We ran PBEsol on HSE06 geometries on a Si vacancy (charge 0; 8.8 Å into the Si from the interface; nearest its centre are Si at 2.0 Å, Si at 2.0 Å and Si at 2.0 Å) in a stack of SiO2 on Si(001) (model 3) (remark: atoms' shifts narrowly missed their lab check; one small model of the interface) and found that its defect-induced initial-state Si 2p binding-energy shift averaged over 2 atoms 2.0 Å from the defect center (lower-valued of 2 site types at that distance) is 0.38 eV, its mean initial-state Si 2p core-electron binding energy shift (ΔCEBE) induced by the defect on 2 atoms lying 2.0 Å from its centre, the higher in value of 2 classes at that radius is 0.55 eV, its defect-induced initial-state Si 2p binding-energy shift averaged over 3 atoms 3.5 Å from the defect center (lower-valued of 2 site types at that distance) is 0.24 eV, its defect-induced initial-state Si 2p binding-energy shift for one atom 3.5 Å from the defect center (higher-valued of 2 site types at that distance) is 0.29 eV, its defect-induced initial-state Si 2p binding-energy shift averaged over 3 atoms 3.8 Å from the defect center (lower-valued of 2 site types at that distance) is -0.14 eV and its mean initial-state Si 2p core-electron binding energy shift (ΔCEBE) induced by the defect on 4 atoms lying 3.8 Å from its centre, the higher in value of 2 classes at that radius is -0.08 eV.